formula & case & method & remark & result \\
\hline
amorphous In-Ga oxide (In:Ga = 1:5) & O vacancy (charge +1; the missing O was bonded to 1 In and 2 Ga; nearest metals Ga at 1.9 Å, In at 2.2 Å, Ga at 2.4 Å, Ga at 3.4 Å and Ga at 3.7 Å) & DFT-r2SCAN & not checked against measurements; a learned potential made the glass; this form is never the stable one in HSE06 & standard deviation of the whole ESR pattern from In, Ga and H hyperfine splittings 115.9 mT; standard deviation of the whole ESR pattern from In, Ga and H hyperfine splittings (without the nucleus that adds most) 81.3 mT; participation ratio of the spin (as a share of a cell of about 180 atoms) 0.035 \\
gaseous La(iPrCp) & name: (isopropylcyclopentadienyl)lanthanum & B2GP-PLYP-D3(BJ)//ωB97X-D3(BJ) & not checked against measurements; a ground state's spin is unsure; spin-contaminated & vertical electron affinity 0.46 eV; adiabatic electron affinity 0.53 eV \\